DFT results

Formula & Space group & Theory & Result \\
\hline
AgPdAuF6 & P42nm & DFT-r2SCAN & dNN(Pd–F) 1.96 Å; dNN(Au–F) 2.26 Å; dNN(Ag–F) 2.29 Å \\
Al3Te3I & Pnma & r2SCAN+rVV10 & dNN(Al–I) 2.51 Å; NN Al–Al separation 2.55 Å; dNN(Al–Te) 2.64 Å \\
Ni15Al4Sb & P4/mmm, no. 123 & DFT-r2SCAN & dNN(Ni–Al) 2.48 Å; NN Ni–Ni separation 2.48 Å; dNN(Ni–Sb) 2.52 Å \\
NaTlWCl6 & P-31c & r2SCAN+U+rVV10 & dNN(W–Cl) 2.40 Å; dNN(Na–Cl) 2.77 Å; dNN(Tl–Cl) 3.13 Å \\
Sr2C2At & C2/c, no. 15 & r2SCAN+rVV10 & NN C–C separation 1.28 Å; dNN(Sr–C) 2.60 Å; dNN(Sr–At) 3.49 Å \\
Sc4Pd2ZnIn & R-3m, no. 166 & DFT-r2SCAN & dNN(Sc–Zn) 2.81 Å; dNN(Sc–Pd) 2.86 Å; dNN(Sc–In) 2.96 Å \\
Ba4RhAs & P2_1/c, no. 14 & DFT-r2SCAN & dNN(Ba–Rh) 3.05 Å; dNN(Ba–As) 3.23 Å \\
FeNi9Zn2 & P4/mmm, no. 123 & DFT-r2SCAN & dNN(Fe–Ni) 2.47 Å; NN Ni–Ni separation 2.47 Å; dNN(Ni–Zn) 2.49 Å \\